Simulation summary

According to r2SCAN with spin–orbit coupling, SrSiP2 (space group C2/c) has a valence spin splitting of 0.00 meV, a valence spin splitting coefficient α of 0.00 eV Å, a conduction spin splitting of 0.00 meV and a conduction spin splitting coefficient α of 0.00 eV Å.

According to r2SCAN with spin–orbit coupling, C2H10Cl2N2Pt (space group P4/mnc) has a valence spin splitting of 0.00 meV, a valence spin splitting coefficient α of 0.00 eV Å, a conduction spin splitting of 0.00 meV and a conduction spin splitting coefficient α of 0.00 eV Å.

At the r2SCAN with spin–orbit coupling level, Y6Sr2BaO12 (space group P-6) shows a valence spin splitting of 0.00 meV and a conduction spin splitting of 0.00 meV.

According to r2SCAN with spin–orbit coupling, Al13Tl3S21 (space group Cm) has a valence spin splitting of 2 meV, a conduction spin splitting of 77 meV and a conduction spin splitting coefficient α of 0.44 eV Å.

At the r2SCAN with spin–orbit coupling level, AgCs5O2Te (space group P4/mmm) shows a valence spin splitting of 0.00 meV, a valence spin splitting coefficient α of 0.00 eV Å, a conduction spin splitting of 0.00 meV and a conduction spin splitting coefficient α of 0.00 eV Å.

According to r2SCAN with spin–orbit coupling, RhCr2RbO8 (space group C2/m) has a valence spin splitting of 0.00 meV, a valence spin splitting coefficient α of 0.00 eV Å, a conduction spin splitting of 0.00 meV and a conduction spin splitting coefficient α of 0.00 eV Å.

According to r2SCAN with spin–orbit coupling, AcGa3(BO3)4 (space group R32) has a valence spin splitting of 1 meV and a conduction spin splitting of 0.00 meV.

According to r2SCAN with spin–orbit coupling, C15H16Cl4S2Sn (space group C2/c) has a valence spin splitting of 0.00 meV, a valence spin splitting coefficient α of 0.00 eV Å, a conduction spin splitting of 0.00 meV and a conduction spin splitting coefficient α of 0.00 eV Å.

According to r2SCAN with spin–orbit coupling, PtC10N2H10Cl2 (space group P-1) has a valence spin splitting of 0.00 meV, a valence spin splitting coefficient α of 0.00 eV Å, a conduction spin splitting of 0.00 meV and a conduction spin splitting coefficient α of 0.00 eV Å.

According to r2SCAN with spin–orbit coupling, Tl2RbSF (space group P2_1/m) has a valence spin splitting of 0.00 meV, a valence spin splitting coefficient α of 0.00 eV Å, a conduction spin splitting of 0.00 meV and a conduction spin splitting coefficient α of 0.00 eV Å.

At the r2SCAN with spin–orbit coupling level, U3PtK2O12 (space group R-3m) shows a valence spin splitting of 0.00 meV, a valence spin splitting coefficient α of 0.00 eV Å, a conduction spin splitting of 0.00 meV and a conduction spin splitting coefficient α of 0.00 eV Å.

At the r2SCAN with spin–orbit coupling level, AlLaTeO6 (space group P-31c) shows a valence spin splitting of 0.00 meV, a valence spin splitting coefficient α of 0.00 eV Å, a conduction spin splitting of 0.00 meV and a conduction spin splitting coefficient α of 0.00 eV Å.

At the r2SCAN with spin–orbit coupling level, C20H20O6 (space group P-1) shows a valence spin splitting of 0.00 meV, a valence spin splitting coefficient α of 0.00 eV Å, a conduction spin splitting of 0.00 meV and a conduction spin splitting coefficient α of 0.00 eV Å.

According to r2SCAN with spin–orbit coupling, Sr5Sb4 (space group Cmce) has a valence spin splitting of 0.00 meV, a valence spin splitting coefficient α of 0.00 eV Å, a conduction spin splitting of 0.00 meV and a conduction spin splitting coefficient α of 0.00 eV Å.

At the r2SCAN with spin–orbit coupling level, Nb3Se5Cl7 (space group P2_1/m) shows a valence spin splitting of 0.00 meV, a valence spin splitting coefficient α of 0.00 eV Å, a conduction spin splitting of 0.00 meV and a conduction spin splitting coefficient α of 0.00 eV Å.

At the r2SCAN with spin–orbit coupling level, MgSrBaAsP (space group Cmc2_1) shows a valence spin splitting of 0.00 meV, a valence spin splitting coefficient α of 0.09 eV Å and a conduction spin splitting of 0.00 meV.

At the r2SCAN with spin–orbit coupling level, SrNaKCl4 (space group Imma) shows a valence spin splitting of 0.00 meV, a valence spin splitting coefficient α of 0.00 eV Å, a conduction spin splitting of 0.00 meV and a conduction spin splitting coefficient α of 0.00 eV Å.

According to r2SCAN with spin–orbit coupling, ZrCs2As2O6 (space group P-3m1) has a valence spin splitting of 0.00 meV, a valence spin splitting coefficient α of 0.00 eV Å, a conduction spin splitting of 0.00 meV and a conduction spin splitting coefficient α of 0.00 eV Å.

At the r2SCAN with spin–orbit coupling level, Na3LiPb2O6 (space group C2/m) shows a valence spin splitting of 0.00 meV, a valence spin splitting coefficient α of 0.00 eV Å, a conduction spin splitting of 0.00 meV and a conduction spin splitting coefficient α of 0.00 eV Å.

At the r2SCAN with spin–orbit coupling level, Tl3PbZn2F9 (space group P-3m1) shows a valence spin splitting of 0.00 meV, a valence spin splitting coefficient α of 0.00 eV Å, a conduction spin splitting of 0.00 meV and a conduction spin splitting coefficient α of 0.00 eV Å.

According to r2SCAN with spin–orbit coupling, C17H15N3O3 (space group Cc) has a valence spin splitting of 0.00 meV and a conduction spin splitting of 0.00 meV.

According to r2SCAN with spin–orbit coupling, CsK4Br5 (space group Immm) has a valence spin splitting of 0.00 meV, a valence spin splitting coefficient α of 0.00 eV Å, a conduction spin splitting of 0.00 meV and a conduction spin splitting coefficient α of 0.00 eV Å.

According to r2SCAN with spin–orbit coupling, C6H8N4O6S2 (space group C2/c) has a valence spin splitting of 0.00 meV, a valence spin splitting coefficient α of 0.00 eV Å, a conduction spin splitting of 0.00 meV and a conduction spin splitting coefficient α of 0.00 eV Å.

According to r2SCAN with spin–orbit coupling, Cu2SiSeS2 (space group Imm2) has a valence spin splitting of 2 meV, a valence spin splitting coefficient α of 0.11 eV Å and a conduction spin splitting of 0.00 meV.